Computed values

* IrPd [P-6m2, no. 187]: PET-OMat-S (machine-learned potential) G_Hill 77.92 GPa, polycrystalline Young's modulus (Hill) 210.8 GPa, c11 407.7 GPa, c12 194.8 GPa, c13 157.9 GPa, c33 333.6 GPa
* Ca3Mg3Ga2 [P-62m, no. 189]: PET-OMAD-S (machine-learned potential) G_Hill 15.87 GPa, polycrystalline Young's modulus (Hill) 40.99 GPa, c11 56.01 GPa, c12 19.38 GPa, c13 28.19 GPa, c33 35.12 GPa
* Li6PO5I [F-43m]: PBEsol G_Hill 36.64 GPa, polycrystalline Young's modulus (Hill) 91.50 GPa, c11 105.8 GPa, c12 38.15 GPa, c44 38.65 GPa
* Al4P2AsSb [I-4, no. 82]: GFN1-xTB (tight binding) G_Hill 31.30 GPa, polycrystalline Young's modulus (Hill) 81.91 GPa, c11 97.98 GPa, c12 57.16 GPa, c13 58.49 GPa, c33 96.52 GPa